Calculated properties

Q: What does HSE06+D3(BJ) give for Y5N4 (space group R-3m, #166)?
A: The volume is 16 Å³/atom.

Task: estimate the optB88-vdW result for PdAu2Sn4 (space group R-3m, #166) (+3% axial strain in the [0001] direction).
Answer: volume 25 Å³/atom

Q: What does DFT (PBEsol) give for Sr2MnO2Cl2 (space group I4/mmm, #139)?
A: The volume is 18 Å³/atom.

Q: What does DFT (r2SCAN) give for Ca2BeSbBi (space group Cmc21, #36)?
A: The hole mass (harmonic mean over directions) is 0.300 m_e.